First-principles data

| Compound | Functional | Remark | Result |
|---|---|---|---|
| vertical WSSe/ZrSeS heterostructure of monolayers | r2SCAN+rVV10 with HSE06 band edges | this method failed a lab check: barrier for holes | valence band lineup (ZrSeS measured from WSSe) -0.985 eV |
| HfS2 on SnSb2Te4 | r2SCAN+rVV10 with HSE06 band edges | unreliable, as it has next to no gap; this method failed a lab check: barrier for holes | valence band lineup (SnSb<sub>2</sub>Te<sub>4</sub> measured from HfS<sub>2</sub>) 1.68 eV |
| vertical CdBr<sub>2</sub>/WTeSe heterostructure of monolayers | r2SCAN+rVV10 with HSE06 band edges | this method failed a lab check: barrier for holes | valence band lineup (WTeSe measured from CdBr<sub>2</sub>) 2.50 eV |
| vertical MoSe<sub>2</sub>/GaTe heterostructure of monolayers | r2SCAN+rVV10 with HSE06 band edges | this method failed a lab check: barrier for holes | valence band lineup (GaTe measured from MoSe<sub>2</sub>) -0.0548 eV |
| vertical SnSb<sub>2</sub>Te<sub>4</sub>/WSTe heterostructure of monolayers | r2SCAN+rVV10 with HSE06 band edges | this method failed a lab check: barrier for holes | valence band lineup (WSTe measured from SnSb<sub>2</sub>Te<sub>4</sub>) 0.289 eV |
| vertical CaI<sub>2</sub>/ZrS<sub>2</sub> heterostructure of monolayers | r2SCAN+rVV10 with HSE06 band edges | this method failed a lab check: barrier for holes | valence band lineup (ZrS<sub>2</sub> measured from CaI<sub>2</sub>) 0.0758 eV |
| vertical HfSe<sub>2</sub>/PtSe<sub>2</sub> heterostructure of monolayers | r2SCAN+rVV10 with HSE06 band edges | this method failed a lab check: barrier for holes | valence band lineup (PtSe<sub>2</sub> measured from HfSe<sub>2</sub>) 0.0129 eV |
| vertical YOBr/BiITe heterostructure of monolayers | r2SCAN+rVV10 with HSE06 band edges | this method failed a lab check: barrier for holes | valence band lineup (BiITe measured from YOBr) 2.27 eV |
| vertical LaOBr/GaS heterostructure of monolayers | r2SCAN+rVV10 with HSE06 band edges | this method failed a lab check: barrier for holes | valence band lineup (GaS measured from LaOBr) 1.09 eV |
| vertical antimonene/WSi<sub>2</sub>N<sub>4</sub> heterostructure of monolayers | r2SCAN+rVV10 with HSE06 band edges | this method failed a lab check: barrier for holes | valence band lineup (WSi<sub>2</sub>N<sub>4</sub> measured from antimonene) -0.867 eV |
| vertical SnS<sub>2</sub>/phosphorene heterostructure of monolayers | r2SCAN+rVV10 with HSE06 band edges | unreliable, as it has next to no gap; this method failed a lab check: barrier for holes | valence band lineup (phosphorene measured from SnS<sub>2</sub>) 1.84 eV |
| vertical PtTeSe/HfNCl heterostructure of monolayers | r2SCAN+rVV10 with HSE06 band edges | this method failed a lab check: barrier for holes | valence band lineup (HfNCl measured from PtTeSe) -1.80 eV |
| vertical Mg(OH)<sub>2</sub>/WTeS heterostructure of monolayers | r2SCAN+rVV10 with HSE06 band edges | this method failed a lab check: barrier for holes | valence band lineup (WTeS measured from Mg(OH)<sub>2</sub>) -0.319 eV |
| vertical CdI<sub>2</sub>/SnS<sub>2</sub> heterostructure of monolayers | r2SCAN+rVV10 with HSE06 band edges | this method failed a lab check: barrier for holes | valence band lineup (SnS<sub>2</sub> measured from CdI<sub>2</sub>) -0.708 eV |
| vertical WS<sub>2</sub>/WSi<sub>2</sub>N<sub>4</sub> heterostructure of monolayers | r2SCAN+rVV10 with HSE06 band edges | this method failed a lab check: barrier for holes | valence band lineup (WSi<sub>2</sub>N<sub>4</sub> measured from WS<sub>2</sub>) 0.163 eV |
| YOI on In2Se3-oct | r2SCAN+rVV10 with HSE06 band edges | this method failed a lab check: barrier for holes | valence band lineup (In<sub>2</sub>Se<sub>3</sub>-oct measured from YOI) -0.0137 eV |
| vertical CdCl<sub>2</sub>/CdI<sub>2</sub> heterostructure of monolayers | r2SCAN+rVV10 with HSE06 band edges | this method failed a lab check: barrier for holes | valence band lineup (CdI<sub>2</sub> measured from CdCl<sub>2</sub>) 2.29 eV |
| vertical In2Se3-oct/WS<sub>2</sub> heterostructure of monolayers | r2SCAN+rVV10 with HSE06 band edges | this method failed a lab check: barrier for holes | valence band lineup (WS<sub>2</sub> measured from In<sub>2</sub>Se<sub>3</sub>-oct) 0.915 eV |
| vertical WS<sub>2</sub>/W<sub>0.5</sub>Mo<sub>0.5</sub>S<sub>2</sub> heterostructure of monolayers | r2SCAN+rVV10 with HSE06 band edges | this method failed a lab check: barrier for holes | valence band lineup (W0.5Mo0.5S2 measured from WS2) -0.198 eV |
| vertical PtTeS/In2Se3-tet heterostructure of monolayers | r2SCAN+rVV10 with HSE06 band edges | unreliable, as it has next to no gap; this method failed a lab check: barrier for holes | valence band lineup (In<sub>2</sub>Se<sub>3</sub>-tet measured from PtTeS) 0.819 eV |
| vertical MoTe<sub>2</sub>/Bi<sub>2</sub>Te<sub>2</sub>Se heterostructure of monolayers | r2SCAN+rVV10 with HSE06 band edges | unreliable, as it has next to no gap; this method failed a lab check: barrier for holes | valence band lineup (Bi<sub>2</sub>Te<sub>2</sub>Se measured from MoTe<sub>2</sub>) -0.512 eV |
| vertical BN/PdSe<sub>2</sub> heterostructure of monolayers | r2SCAN+rVV10 with HSE06 band edges | this method failed a lab check: barrier for holes | valence band lineup (PdSe<sub>2</sub> measured from BN) 0.780 eV |
| vertical ZrS<sub>3</sub>/PtTeSe heterostructure of monolayers | r2SCAN+rVV10 with HSE06 band edges | this method failed a lab check: barrier for holes | valence band lineup (PtTeSe measured from ZrS<sub>3</sub>) 0.994 eV |
| vertical SnO/MoSi<sub>2</sub>N<sub>4</sub> heterostructure of monolayers | r2SCAN+rVV10 with HSE06 band edges | this method failed a lab check: barrier for holes | valence band lineup (MoSi<sub>2</sub>N<sub>4</sub> measured from SnO) 0.0803 eV |